Calculated properties

* Pd2Cu3Hg2 (space group I4mm), (107) surface plane: r2SCAN meta-GGA surface energy 1.11 J/m2
* Mn3ZnB4 (space group Pmmm), (013) surface: DFT (PBEsol) surface energy 2.22 J/m2
* (N2O)(SO2F2)2 (space group P1), (-111) surface plane: r2SCAN+rVV10 surface energy 0.11 J/m2
* Ti2C (space group P-3m1), (01-12) surface plane: r2SCAN meta-GGA surface energy 2.03 J/m2
* CaBiO2Cl (space group I4mm), (001) surface: r2SCAN+rVV10 surface energy 0.50 J/m2
* Ba2SrAs2 (space group P2_1/c), (010) surface plane: r2SCAN meta-GGA surface energy 0.47 J/m2
* ScC (space group Pnma), (210) surface plane: r2SCAN meta-GGA surface energy 1.69 J/m2
* (C16H17ONSe)(C16H17O2N) (space group P1), (1-10) surface plane: r2SCAN+D4 surface energy 0.09 J/m2